DFT results

Crystal  Space group  Method  Result
Al2CaF8  P2_1/m  r2SCAN  bulk modulus B_0 64 GPa
ZrAu2Pt2O5  Pmn2_1  r2SCAN  mass per unit volume 11.87 g cm⁻³; ΔE vs. competing phases 175 meV/atom; cohesive energy E_c 5.05 eV per atom